First-principles data

We ran HSE06 hybrid DFT on S replacing O adjacent to Sn replacing Hf (S_O–Sn_Hf) in monoclinic HfO2 (P21/c) (charge +1, spin 1/2, on the O site with 3 Hf at a mean 2.08 Å, about C1 symmetry, nucleus: S with 1 Sn at 2.33 Å, 2 O at 2.37 to 2.61 Å and 3 Hf at 2.48 to 2.88 Å, part of the defect and with the most spin) (remark: this charge is never the stable one) and found that its ³³S nuclear quadrupole coupling constant is -27.6 MHz, its electric field gradient asymmetry parameter is 0.71, its atomic spin population (Voronoi partitioning) is 0.481 electrons, its s-projected spin magnetization within the atom's PAW sphere is 0.013 electrons, its atomic p spin population ρp (PAW sphere) is 0.316 electrons and its Nd↑ − Nd↓ in the atom's PAW sphere is 0.005 electrons.